Computed values

We ran HSE06 hybrid DFT on the (110) surface of FeF2 (space group C2/m) (3.7 Å film) (remark: not the ground state; doubtful: it includes the strain energy of another functional's geometry) and found that its specific surface energy is 0.60 J m-2.

When the (11-20) surface of BaRhCu2 (space group R-3m) (4.3 Å film) is calculated with r²SCAN+SOC, the E_vac − EF is 3.50 eV.